Computed values

Task: estimate the mBEEF result for ZrUS2Se2 [Pmn21] (remark: doubtful: it includes the strain energy of another functional's geometry).
Answer: excess enthalpy over a mechanical mixture of Pnma USSe and Pnma ZrSSe 40.56 meV per atom

Task: estimate the HSE06 result for ZrU3S4Se4 [Pm] (remark: doubtful: it includes the strain energy of another functional's geometry).
Answer: excess enthalpy over a mechanical mixture of Pnma USSe and Pnma ZrSSe 9.391 meV per atom